Calculated properties

Q: What does PBEsol give for AgNa2AsS4 [Pmn21] (on the lattice of AgCu2AsS4)?
A: The direction-averaged hole mass m_h (harmonic mean) is 0.611 mₑ.